## ZnHg<sub>6</sub>SeTe<sub>6</sub> in R3m, -1% uniaxial strain along [0001]
PET-OMAD-S (machine-learned potential) results
volume per atom: 32.7 Å^3/atom

## CdHf<sub>2</sub> in I4/mmm
DFT-PBEsol results
volume per atom: 20.9 Å^3/atom

## SnZrPb<sub>2</sub>O<sub>6</sub> in I4mm
SevenNet-l3i5 (machine-learned potential) results
volume per atom: 14.7 Å^3/atom

## Hf<sub>2</sub>Li<sub>6</sub>O<sub>7</sub> in C2/c, +2.4% uniaxial strain along [100]
SevenNet-0+D3(BJ) (machine-learned potential) results
volume per atom: 10.3 Å^3/atom